DFT results

BaSrMg4As4 (P-3m1) / PET-MAD-S 1.6 (machine-learned potential) / second-order elastic constant C44 39.75 GPa